* trigonal GaAl3As3Sb in P3m1, neutral As vacancy (next to 3 Al and 1 Ga), supercell of 32 atoms: DFT-PBEsol (remark: doubtful) total spin magnetic moment of the cell 0.440 μB, largest single-site spin moment (m_max) 0.038 μB
* trigonal SnBi4S7 in P-3m1, substitutional As on the S site (site 2 of 4), 1 out of 21: TASK total spin magnetic moment of the cell 1 μB, largest single-site spin moment (m_max) 0.210 μB
* V5S8 in C2/m, In substituting for V (site 3 of 3), 1 in 10: HSE12s total spin magnetic moment of the cell 16 μB, largest single-site spin moment (m_max) 1.910 μB
* Sc2InN3 in Pmmm, neutral Sc vacancy (site 2 of 3), 48-atom cell: DFT-PBEsol (remark: doubtful: the moment doesn't fit the electron count, so bands are partly filled on this k-mesh) total spin magnetic moment of the cell 1.69 μB, largest single-site spin moment (m_max) 0.263 μB
* Cd4Al6O12S in I-43m, neutral Cd vacancy, 46-atom cell: r²SCAN+D4 total spin magnetic moment of the cell 2 μB, largest single-site spin moment (m_max) 0.668 μB
* LN-type zinc metatitanate, substitutional Mo on the Ti site, 1 out of 8: DFT-PBEsol total spin magnetic moment of the cell 1.999 μB
* cubic Sr2MoAlO6 in Fm-3m, neutral Al-on-Mo antisite, supercell of 40 atoms: HSE12 total spin magnetic moment of the cell 0.502 μB, largest single-site spin moment (m_max) 0.122 μB
* andalusite (Al2SiO5), substitutional Fe on the Al site (5-fold site), 1 out of 16: DFT-PBEsol total spin magnetic moment of the cell 5 μB, largest single-site spin moment (m_max) 3.798 μB
* Ga4GeSiO10 in P-1, neutral Ga vacancy (site 1 of 2), 32-atom cell: DFT-r2SCAN total spin magnetic moment of the cell 3 μB, largest single-site spin moment (m_max) 0.650 μB
* Hg2TeBr3 in P21/c, In substituting for Hg (4-fold site), 6.25% In: mBEEF total spin magnetic moment of the cell 1 μB, largest single-site spin moment (m_max) 0.329 μB
* Mg3Zn3S4Se2 in P3m1, Al substituting for Zn (site 2 of 3), 1 in 12: r²SCAN+D3(BJ) (remark: doubtful) total spin magnetic moment of the cell 0.480 μB, largest single-site spin moment (m_max) 0.046 μB
* SrTeO3 in P21/c, Ga substituting for Te, 1 in 8: DFT-PBEsol total spin magnetic moment of the cell 1 μB, largest single-site spin moment (m_max) 0.187 μB
* Eu2OI2 in Ibam, F substituting for O, 1 in 6: DFT-PBEsol (remark: doubtful) total spin magnetic moment of the cell 84.7 μB, largest single-site spin moment (m_max) 6.715 μB
* rhombohedral Zn2CrAl3O8 in R-3m, substitutional Pb on the Cr site, 1 out of 4: r²SCAN+rVV10 total spin magnetic moment of the cell 10 μB, largest single-site spin moment (m_max) 2.562 μB
* Cr4VTe8 in P-3m1, Bi substituting for Te (3-fold site), 1 in 16: DFT-PBEsol (remark: doubtful) total spin magnetic moment of the cell 25.03 μB
* ZB gallium monoarsenide, substitutional Na on the Ga site, 1 out of 16: r²SCAN+D3(BJ) (remark: doubtful: the moment doesn't fit the electron count, so bands are partly filled on this k-mesh) total spin magnetic moment of the cell 0.889 μB, largest single-site spin moment (m_max) 0.070 μB